Compound; Space group; System; Theory; Remark; Result; experiment
tetragonal CaMgSn2Te4; No. 99; -; DFT-HSE06; -; computed direct band gap 0.80 eV; -
tetragonal K6NiC8; No. 139; -; r2SCAN+rVV10; -; "ρ 1.66 g/cm3; decomposition energy (negative if stable) 316 meV per atom; atomisation energy per atom 4.52 eV atom⁻¹"; -
hexagonal Ti4AlC3; No. 194; -; DFT-PBEsol; -; 300 K nanowire resistivity for a square cross section 8 nm on a side 28.2 μΩ cm; -
ZnAl2SnN4; I-4; -; DFT-r2SCAN; -; ε∞ (r2SCAN) 5.29; -
VO; Pmmn; temperature: 300, mass of: O, mass: 51.0; Boltzmann equation in r2SCAN+U, with O's mass set to 51; without scattering by spins; "κl,avg (300 K, BTE, r2SCAN+U, mass of one element modified) 67.12 W/(m K); largest principal value of the r2SCAN+U BTE lattice thermal conductivity tensor at 300 K after mass substitution on one element 81.37 W/(m K); r2SCAN+U BTE phonon thermal conductivity κph in the direction of poorest heat conduction at 300 K, with one element's atomic mass changed 59.61 W/(m K); lattice thermal conductivity anisotropy ratio κ_max/κ_min at 300 K (BTE, r2SCAN+U, one element's mass changed) 1.37; average κL without isotope scattering at 300 K (r2SCAN+U BTE, one element's mass changed) 67.67 W/(m K); r²SCAN+U phonon BTE thermal conductivity in the a direction at 300 K with a modified mass for one atomic species 81.37 W/(m K)"; -
NiCuSi4; P4/mmm; spin-orbit: if heavy; DFT-r2SCAN; -; "Allen-Dynes logarithmic average frequency ωln (r2SCAN, any SOC correction included) 13.0 meV; clean-limit London penetration depth (r2SCAN, with any spin-orbit correction) 39 nm; clean-limit coherence length (r2SCAN, with any SOC correction) 303 nm; relative width of the superconducting gap distribution on the Fermi surface in r2SCAN, with any spin-orbit coupling correction 43 %; λ⟨ω²⟩ (r2SCAN, with any SOC correction) 271 meV²"; -
orthorhombic W5Mo (010); No. 65; -; r2SCAN+rVV10; -; E_surf 3.78 J/m²; -
tetragonal SiB4Se4; No. 82; -; HSEsol, of the electrons alone, at long wavelengths; -; "optical anisotropy Δn 0.044; refractive index 2.871"; -
cubic MgAgP; No. 216; -; HSEsol; -; volume 18.5 Å³/atom; -
tetragonal Sn2IrO6; No. 136; temperature: 300, mass of: Sn, mass: 72.6; Boltzmann equation in r2SCAN, with Sn's mass set to 72.6; without scattering by spins; "b-axis lattice thermal conductivity at 300 K (BTE, r2SCAN) with the atomic mass of one element changed 29.13 W/(m K); κph ∥ c (300 K, phonon BTE, DFT-r2SCAN, modified mass for one element) 40.70 W/(m K)"; -
orthorhombic LuSe2S; No. 63; -; r2SCAN+rVV10; -; volume 21.1 Å³/atom; -
monoclinic Ag2Ga2TeS3; No. 5; -; DFT-HSE06; -; formation energy from the elements -0.56 eV atom⁻¹; -
monoclinic Ba16Mn8O25; No. 3; -; r2SCAN+U; -; "rigidity modulus 34 GPa; modulus of elasticity 89 GPa"; -
monoclinic Ca2InAl2Si3O12F; No. 11; -; DFT-r2SCAN; -; total magnetic moment per atom 0.00 Bohr magnetons per atom; -
orthorhombic MgBeSiO4; No. 62; temperature: 300; DFT-r2SCAN; -; "r2SCAN-BTE phonon thermal conductivity at 300 K, maximised over all directions 29.41 W/(m K); direction-averaged phonon thermal conductivity of the isotopically pure crystal at 300 K from the Boltzmann transport equation with r2SCAN 24.64 W/(m K); proportion of heat-carrying phonon scattering due to four-phonon interactions in an r2SCAN BTE calculation at 300 K 3.0 %; cutoff MFP giving half of the total lattice thermal conductivity at 300 K by the BTE with the r2SCAN meta-GGA 55.0 nm; κL along a at 300 K (BTE, r2SCAN) 15.94 W/(m K); lattice thermal cond. κ_latt ∥ b (T = 300 K, r2SCAN, Boltzmann eq.) 29.41 W/(m K)"; -
hexagonal ZnTe (10-12); No. 181; -; r2SCAN+rVV10; -; E_surf 0.39 J/m²; ZnTe (F-43m): surface energy = 0.56 J/m² ((110) face, fracture energy, fracture experiments)
orthorhombic MgZn2O3; No. 44; temperature: 300; DFT-r2SCAN; -; "r2SCAN-BTE phonon thermal conductivity at 300 K, maximised over all directions 38.97 W/(m K); direction-averaged phonon thermal conductivity of the isotopically pure crystal at 300 K from the Boltzmann transport equation with r2SCAN 36.74 W/(m K); proportion of heat-carrying phonon scattering due to four-phonon interactions in an r2SCAN BTE calculation at 300 K 7.0 %; cutoff MFP giving half of the total lattice thermal conductivity at 300 K by the BTE with the r2SCAN meta-GGA 124.3 nm; κL along a at 300 K (BTE, r2SCAN) 38.97 W/(m K); lattice thermal cond. κ_latt ∥ b (T = 300 K, r2SCAN, Boltzmann eq.) 30.16 W/(m K)"; -
triclinic K2Li2Ba4Ag4Po3Te9; No. 1; -; r2SCAN+rVV10; -; volume 31.4 Å³/atom; -
tetragonal perovskite RbTaO3; P4mm; -; DFT-r2SCAN; -; total magnetic moment per atom 0.00 Bohr magnetons per atom; -
cubic Ru2ZrSi; No. 225; -; DFT-r2SCAN; -; formation energy from the elements -0.79 eV atom⁻¹; -
orthorhombic CaMg2Rh (011); No. 62; -; DFT-r2SCAN; -; E_surf 0.81 J/m²; -
rhombohedral Zr (10-14); No. 166; -; r2SCAN+D4; -; E_surf 1.77 J/m²; Zr (α (hcp), P63/mmc): mean surface energy = 1.9 J/m²
rhombohedral Sc4Mg9N3; No. 166; -; DFT-r2SCAN; -; formation energy from the elements -0.82 eV atom⁻¹; -
tetragonal ordered Ga0.5Al0.5P; No. 115; temperature: 300, mass of: Al, mass: 69.7; Boltzmann equation in the hybrid HSE06, with Al's mass set to 69.7; -; "HSE06 Boltzmann-transport mean phonon thermal conductivity at 300 K with mass substitution on one element 110.71 W/(m K); lattice thermal conductivity along the most conductive direction at 300 K from the Boltzmann transport equation (HSE06, atomic mass of one element changed) 111.24 W/(m K); phonon thermal conductivity κph in the lowest-κ direction at 300 K, from the Boltzmann equation with the HSE06 hybrid functional and a modified mass for one element 109.64 W/(m K); κL,max/κL,min at 300 K (HSE06 phonon BTE, mass of one element altered) 1.01; average isotopically pure lattice thermal conductivity at 300 K (BTE, HSE06, atomic mass of one element changed) 116.95 W/(m K); average phonon linewidth-to-frequency ratio at 300 K from the HSE06 Boltzmann transport equation with the mass of one element altered 0.60 %"; -
PaCoGe; Pnma; (211) surface, no spin; DFT-r2SCAN; -; E_surf 1.36 J/m²; -
tetragonal Mg3Hf2TiPt6 (100); No. 139; -; DFT-r2SCAN; -; work function Φ 4.16 eV; -
hexagonal Sc4TiP5; No. 194; -; DFT-r2SCAN; the magnetic order is undecided; total magnetic moment per atom 0.04 Bohr magnetons per atom; -
cubic TiNb2Mo; No. 216; -; DFT-r2SCAN; -; total magnetic moment per atom 0.00 Bohr magnetons per atom; -
KPo4Te3; P4/mmm; -; r2SCAN+rVV10; -; "ρ 7.34 g/cm3; atomisation energy per atom 2.47 eV atom⁻¹; electronic density of states at the Fermi level N(EF) 0.462 per eV per atom"; -
ScIr3B; P-6m2; -; r2SCAN, with independent particles; -; "imaginary part of the film's refractive index at 365 nm 2.75; film RI at 365 nm 2.40"; -
Ca2CuZn2AsP2; P63mc; -; DFT-r2SCAN; -; volume 19.2 Å³/atom; -
cubic Nb12GaGe3; No. 202; -; DFT-r2SCAN; -; volume 17.1 Å³/atom; -